Formula  Symmetry  System  Functional  Remark  Result
orthorhombic ZnSr₂O₃  Immm, no. 71  point defect N(O) (next to 1 Zn), 1 in 15  PBEsol  -  net spin moment of the cell 1 μB; largest spin moment on one atom 0.499 μB
trigonal BiCaKI₆ (112̄0) surface  P312, no. 149  15.8 Å film  r2SCAN  -  surface energy 0.18 J/m2
triclinic CsGeBrI₂  P1, no. 1  point defect I(Ge)⁰, 30-atom cell  HSE06  doubtful  net spin moment of the cell 0.250 μB; largest spin moment on one atom 0.097 μB
monoclinic Pt₅Ta (1 0 0) surface  C2/m, no. 12  12.6 Å film  r2SCAN+SOC  -  density of states within about 0.2 eV of the Fermi level 0.759 states/eV per atom
Mo2GaC MAX phase  P63/mmc  (10-10) surface, 7.9 Å film  PET-MAD-S 1.6 (machine-learned potential)  -  surface energy 2.56 J/m2
hexagonal Pb₃CoZr₅  P6₃/mcm, no. 193  point defect Al(Co), 1 in 4  rev-vdW-DF2  -  density of states within about 0.4 eV of the Fermi level 0.844 states/eV per atom
triclinic Ga₃BAs₄  P1, no. 1  point defect As(Ga)⁰ (site 2 of 3), 32-atom cell  r2SCAN  -  mean outward shift of the defect site's first shell of neighbours 0.128 Å; largest shift of a host atom 0.310 Å
rhombohedral Ga₅InBAs₇  R3m, no. 160  point defect Cd(In), 1 in 4  r2SCAN  doubtful: it includes the strain energy of another functional's geometry  substitution energy 0.67 eV